Computed values

compound	symmetry	measured	theory	remark	formation energy [eV per atom]
TiHf2N	Immm	-	LDA	doubtful: it includes the strain energy of another functional's geometry	-1.2
Zr2Pr2O5S2	I4/mmm	-	MACE-MPA-0 (machine-learned potential)	-	-3.1
TiP-type HfP	P63/mmc	-	PBEsol	-	-1.4
Lu2CaO4	Fd-3m	-	PBEsol	-	-3.4
CdAg2GeS2TeSe	P1	-	AM05	doubtful: it includes the strain energy of another functional's geometry	-0.2
GaSb3Se4Te2	R3m	-	r²SCAN+rVV10	-	-0.2
Nb4VC2N3	P-6m2	-	mBEEF	-	-0.8
Li2Cs3Cl5	Imm2	-	PET-OMAD-S (machine-learned potential)	-	-2.0
Pd2Nb	Immm	-	PBEsol	-	-0.5
Cu2Ba	P6/mmm	-	mBEEF	-	-0.1
WTaGeSi3	P4mm	-	r²SCAN+SOC	-	-0.2
RbKNaSb	P63mc	-	PET-OMAD-S (machine-learned potential)	-	-0.4
Ni6TaSi4	P-6m2	-	PET-OMat-S (machine-learned potential)	-	-0.5
W2TaS4	C2/m	-	optB88-vdW	doubtful: it includes the strain energy of another functional's geometry	-0.7
In2O3	P6_3/mmc	In2O3 (Ia-3): formation enthalpy -221.3 kcal/mol (298 K)	r²SCAN+D3(BJ)	-	-1.8
Mg2Y3Sc	P4/mmm	-	r²SCAN+rVV10	doubtful: it includes the strain energy of another functional's geometry	-0.1
Sn4GaZnRh6	P6/mmm	-	rMS-RPBEl	doubtful: it includes the strain energy of another functional's geometry	-0.4
MnCa2O2Cl2	I4/mmm	-	r²SCAN+rVV10	-	-2.6
NbTa5Si2	P-4m2	-	AM05	-	-0.3
NiAu4In	P4/mmm	-	r²SCAN+rVV10	-	0.0
InMnAgSe3	P1	-	PET-OMat-S (machine-learned potential)	-	-0.4
SnSi2O6	C2	-	SCAN+rVV10	-	-2.6
Ru2N	Pnnm	-	PBEsol	-	0.3
AlP	P-6m2	AlP (F-43m): formation enthalpy -39.3 kcal/mol (298 K)	r2SCAN	-	-0.1
MnCd4Se2Te3	Imm2	-	PBEsol	not the ground state	-0.3
In2Ga4N3Sb3	P3m1	-	PBEsol	-	0.1
WV2C3	Cm	-	PBEsol	-	-0.2
CaLi2In	Fm-3m	-	r2SCAN	-	-0.3
CdMgSi2As4	I-4	-	PET-OMAD-S (machine-learned potential)	-	-0.2
Al2NiPd3La2	P3m1	-	OFR2	doubtful: it includes the strain energy of another functional's geometry	-0.8
SrNi2Si2N	I4/mmm	-	PBEsol	-	-0.8
Au3AgPd4Sc4	Imm2	-	PET-MAD-S 1.6 (machine-learned potential)	-	-0.8